Simulation summary

r2SCAN predicts that Y3SnN (P63/mmc) has a formation energy from the elements of -1.17 eV/atom.
r2SCAN predicts that the (113) surface of LaNi3Ge3 (C2/m) (remark: on (113), with the saddle 0.30 eV below the gas) has a r2SCAN activation energy for H2O dissociation from the gas phase of 0.00 eV.
HSE06 predicts that Tl2Ca11Ge17O48 (P1) has a net magnetic moment μ of 0.00 μ_B/atom.
r2SCAN+rVV10 gives Rb3Ba4Ca8Si5As2 (P4/mmm) a crystallographic density Dx of 3.04 g/cc, a formation energy with respect to competing phases of 49 meV per atom, a cohesive energy Ec of 3.33 eV/atom and a N(EF) of 0.07 per eV per atom.
r2SCAN+rVV10 predicts that In2Se5 (P21/m) has a net magnetic moment μ of 0.00 μ_B/atom.
r2SCAN+rVV10 gives GeO(OH)2 (P21) a net magnetic moment μ of 0.00 μ_B/atom.
r2SCAN predicts that a (0001)-oriented surface of Co3Zn4 (P-3m1) (slab: large) has an energy of carbon adsorption with the regularized-restored SCAN (r²SCAN) functional of 5.10 eV, an energy of oxygen adsorption with the regularized-restored SCAN (r²SCAN) functional of 0.61 eV and a carbon adsorption energy minus oxygen adsorption energy with the r2SCAN meta-GGA functional of 4.48 eV.
r2SCAN predicts that LiN3 (C2/m) has a shear modulus G of 17 GPa and a Young modulus of 44 GPa.